* V₁₀B₄PbSi in I422: LDA (remark: doubtful: it includes the strain energy of another functional's geometry) mixing enthalpy with respect to I4/mcm V₅B₂Si and I4/mcm V₅B₂Pb 21.65 meV per atom